Calculated properties

When Ce2Mn9Fe8 [R-3m] is calculated with DFT-r2SCAN, the largest atomic moment is 3.67 μB, the magnetisation is 0.15 T and the size of the spin polarisation at Fermi level is 48 %.

We ran r2SCAN+U on CsF5Fe [#123] and found that its largest atomic moment is 3.26 μB, its magnetisation is 0.00 T and its lead of parallel spins over the best other order is -90.2 meV per magnetic atom.

When low-temperature phase BiMn [#194] is calculated with DFT-r2SCAN, the largest atomic moment is 4.13 μB, the magnetisation is 0.95 T, the size of the spin polarisation at Fermi level is 24 % and the lead of parallel spins over the best other order is 97.9 meV per magnetic atom. Experimentally, it has an ordered moment of 3.8 μB (powder, for Mn, 293 K, form factor extrapolated to H = 0, neutron diffraction) and a saturation magnetisation of 0.78 T (permanent magnet material, 4piM).

We ran DFT-r2SCAN on MnNiSe2 [#160] and found that its largest atomic moment is 4.24 μB, its magnetisation is 0.48 T and its lead of parallel spins over the best other order is 47 meV per magnetic atom.

When Y2PuRu [P4/mmm] is calculated with DFT-PBE, the largest atomic moment is 5.71 μB, the magnetisation is 0.00 T, the size of the spin polarisation at Fermi level is 0.0 % and the lead of parallel spins over the best other order is -9 meV per magnetic atom.

We ran r2SCAN+U on Ba4MnO5 [#36] and found that its largest atomic moment is 3.85 μB, its magnetisation is 0.00 T and its lead of parallel spins over the best other order is -67 meV per magnetic atom.

When V4SiB4 [Immm] is calculated with DFT-r2SCAN, the largest atomic moment is 0.58 μB, the magnetisation is 0.22 T, the size of the spin polarisation at Fermi level is 26 % and the lead of parallel spins over the best other order is 10 meV per magnetic atom.

When Ba3Cu2Mn4S8 [C2/m] is calculated with DFT-r2SCAN, the largest atomic moment is 3.97 μB, the magnetisation is 0.00 T and the lead of parallel spins over the best other order is -154 meV per magnetic atom.